## gaseous Si(allyl)(OMe)3⁺, doublet, cation of: (allyl)trimethoxysilane
ωB97X-D3(BJ) results
Hirshfeld charge on the Si atom: 0.58 e
Hirshfeld charge on the allyl ligand: 0.56 e
Hirshfeld charge on each methoxo ligand: -0.05 e
Hirshfeld spin population on the Si atom: 0.07
Hirshfeld spin population on the allyl ligand: 0.85
Hirshfeld spin population on each methoxo ligand: 0.02